First-principles data

With DFT-PBEsol, we obtain for monoclinic ordered Sn0.5Si0.5C4 (space group Cm) a mean distance from the C site to its 4 nearest neighbours of 1.710 Å. Calculations on monoclinic CSiO4 (space group P21) with DFT-PBEsol yield a mean distance from the C site to its 4 nearest neighbours of 1.400 Å. With DFT-PBE, we obtain for monoclinic CSi2 (space group C2/m) a mean distance from the C site to its 4 nearest neighbours of 1.855 Å. Calculations on monoclinic carbon dioxide (space group C2/c) with DFT-PBE yield a mean distance from the C site to its 4 nearest neighbours of 1.396 Å. Calculations on monoclinic CSi2O6 (space group C2) with DFT-r2SCAN yield a mean distance from the C site to its 4 nearest neighbours of 1.387 Å. Calculations on Ge7C (space group Cm) with DFT-PBEsol yield a mean distance from the C site to its 4 nearest neighbours of 2.105 Å.